Crystal & System & Theory & Remark & Shortest Mo-Mo internuclear distance in the cluster [Å] & Minimum distance to surface O atoms [Å] & Σq_Bader over the cluster atoms [e] & Total Hirshfeld spin moment of the cluster [Bohr magnetons] & Adhesion energy relative to the free cluster frozen in its supported geometry (positive = bound) [eV] \\
\hline
Mo_5 on clean monoclinic WO3(001) & lowest flat-lying form & r2SCAN+rVV10 & the flat form isn't level & 2.22 & 1.96 & 3.30 & 0.3 & 11.19 \\